1. NaN3 (space group R-3m): r²SCAN hole conductivity effective mass (directional harmonic mean) 2.119 mₑ
2. BeZnS2 (space group P-4m2), +1% uniaxial strain along [100]: PW91 hole conductivity effective mass (directional harmonic mean) 0.447 mₑ
3. HgMgS2 (space group P-4m2), -3% uniaxial strain along [001], other dimensions held: revPBE hole conductivity effective mass (directional harmonic mean) 0.401 mₑ
4. AlGaP2 (space group P-4m2), +2.4% biaxial strain in the (110) plane: GGA-PBEsol hole conductivity effective mass (directional harmonic mean) 0.254 mₑ, Hill shear modulus 48.21 GPa, Hill-averaged Young's modulus 119.9 GPa, E_strained − E_unstrained 8.816 meV/atom, ν_H 0.243